| crystal | symmetry | system | theory | remark | result |
|---|---|---|---|---|---|
| monoclinic hafnium oxide | P2₁/c, #14 | Ni replacing Hf, charge +1, spin 1/2, about C1 symmetry, nucleus: O with 3 Hf at 2.04 to 2.17 Å, 2.79 Å from the atom with the most spin | DD-PBE0 on HSE06 geometries | a lower, rearranged state exists; the ground state is unsure | a_iso(¹⁷O) -6.71 MHz; axial component of the ¹⁷O hyperfine tensor, (A∥ − A_iso)/2 -6.22 MHz; quadrupolar coupling constant χ of oxygen-17 1.19 MHz; Voronoi spin population of the atom 0.034 electrons |
| a-In–Ga–Zn–O with cation ratio In:Ga:Zn = 5:1:6 | - | In atom (neighbours O at 2.05, 2.11, 2.13 and 2.19 Å; nearest metal Zn at 2.73 Å; 2.05 Å from the defect) at an O vacancy (charge +1; the missing O was bonded to 2 In and 2 Zn; nearest metals Zn at 2.0 Å, In at 2.0 Å, In at 2.1 Å, Zn at 2.2 Å and Zn at 3.1 Å) | HSE06 on r2SCAN geometries | not checked against measurements; a learned potential made the glass; it may ionize in a larger cell; this method's Ga and In couplings were 30 to 70% too small in two measured radicals; the isotropic part lacks core polarization; this form is never the stable one in HSE06 | isotropic hyperfine parameter a for In-115 1511 MHz; principal value of A(¹¹⁵In) with the smallest magnitude 1454 MHz; ¹¹⁵In HFCC (intermediate-magnitude principal component) 1461 MHz; A_max(¹¹⁵In) (hyperfine principal value of largest magnitude) 1618 MHz |
| clean Cu(111) | - | ordered monolayer of the alcohol C18H38O (R-OH → RO* + ½ H2, R = octadecyl), 3.64 molecules per nm², 1 per cell | BEEF-vdW on rev-vdW-DF2 geometries | not checked against measurements | grafting energy per molecule from the vapour onto the ungrafted surface (favourable when negative) -1.28 eV; WF of the uncoated surface 4.99 eV |
| TiO₂ in the rutile structure with Al on 2 of the Ti sites and 1 O site left vacant in 8 formula units | - | lowest arrangement found, stress-free, space group Cm | r2SCAN+rVV10 | not checked against measurements; a lower form of the rutile cell exists | calculated band-gap energy 2.57 eV |
| clean anatase TiO₂(001) with adsorbed HF | - | coverage 0.78 per nm², reacted: split into F (on Ti) and H (on O), 1 F-H bond opened | r2SCAN+rVV10 | the real surface's reconstruction is left out | dispersion component of the adsorption energy from the nonlocal correlation functional -0.04 eV |
| the Σ39 (752)[-111] symmetric tilt grain boundary in bcc Mo | - | - | r²SCAN | - | largest interstitial site radius, taken to the nearest atomic centre rather than the atom's surface 2.12 Å |
| vacant O site near the interface of the Hf₀.₅Zr₀.₅O₂/SiO₂ stack on the (001) face of Si | - | 2.8 Å into the amorphous Hf0.5Zr0.5O2 from interface 3, the second interface of SiO2 with Hf0.5Zr0.5O2, at a site bonded to 1 Hf + 3 Zr | HSE | one site in one model | spin-only total magnetic moment of the supercell, charge state 0 0.00 Bohr magnetons; shortest interatomic distance across the vacant site, Hf-Zr, for charge state q = 0 3.25 Å |
| Ag at the Σ5 (210)[001] symmetric tilt grain boundary in fcc Ir | - | one solute atom per 0.83 nm² | r²SCAN | not checked against measurements; the fracture surfaces are metastable | free-surface segregation energy, ΔE_seg^FS, relative to substitutional solute in bulk Ir, for the lowest-energy site on either fracture surface (negative = segregation favored) -2.42 eV |
| H/Si(100)-(2×1) with H-Si-Si-H dimers | - | etch step (*Si)2(*SiH)SiCl + HF(g) → (*Si)2SiClF + *SiH2 (HF breaking the Si-Si dimer bond), 1.18 nm² cell | rev-vdW-DF2//r2SCAN+rVV10 | not checked against measurements | ΔE_ads prior to reaction (< 0 when bound) -0.32 eV; energy of the product state with respect to the non-interacting reactants -1.16 eV |
| a-In–Ga–Zn–O with cation ratio In:Ga:Zn = 1:1:4 | - | Zn atom (bonded to 4 O; 2.73 Å from the defect) at interstitial H (charge -1; as H on metal; nearest metals In at 1.8 Å, Ga at 2.4 Å, Zn at 2.6 Å, Zn at 2.7 Å and Ga at 3.3 Å) | r²SCAN | such values missed their lab check; a learned potential made the glass; usually not the lowest form at this charge | C_Q (e²qQ/h) of ⁶⁷Zn 28.0 MHz; EFG asymmetry parameter η 0.35 |
| Pb-for-Sn substitution in a freestanding 1T-phase SnS₂ monolayer | - | - | HSE | a charge is only barely stable | stable defect charge q (EF = midgap) 0.00 e; stable charge state, max. 2 e; smallest stable q (signed) -1 e |
| amorphous Al₂O₃ on an amorphous Si₃N₄ substrate | - | Si atom (bonded to 2 O at 1.65 to 1.68 Å and 2 N at 1.71 to 1.76 Å; at the interface) in a stack | r2SCAN ΔSCF on HSE06 geometries | atoms' shifts narrowly missed their lab check; one small model of the interface; the frozen core made Si's shifts 12% too large in test molecules | Si 2p core-electron binding energy shift (ΔCEBE), with the a-Si₃N₄ interior average set to zero 1.32 eV |
| the reaction CHCHCH* → C2H2* + CH* on Si-terminated PtSi(011) (axes b < a < c) | - | - | optB88-vdW//rev-vdW-DF2 | the same calculation in rev-vdW-DF2 missed its lab check; the surface itself rearranges | activation barrier relative to the adsorbed reactant 2.43 eV |
| B_Ti in a-Ti₄₂C₁₇N₄₁ | - | mean over sites | PBEsol on r2SCAN geometries | not checked against measurements; a learned potential made the glass | E_sub with μ_B and μ_Ti set to the bulk elements 2.77 eV |
| the product complex of the gas-phase reaction Al(CH3CH(CH3)O)(CH3)2 + Si(OCH3)(OSiH3)3 → Al(OSi(OSiH3)3)(CH3)2 + CH3CH(CH3)OCH3 | - | singlet; second reactant: a molecular model of a methoxy group; surface modeled: silica | ωB97M-V//ωB97X-D3(BJ) | not checked against measurements | ΔH_298 with respect to the isolated reactants -148.6 kJ mol⁻¹ |
| the reaction Rh(CF3C(O)CC(CF3)O)(CO)2* → Rh(CO)2* + CF3C(O)CC(CF3)O* on Rh(111) | - | - | RPBE//rev-vdW-DF2 | this method puts whole depositions too far uphill | surface reaction energy ΔE, each adsorbate in its own cell -0.29 eV |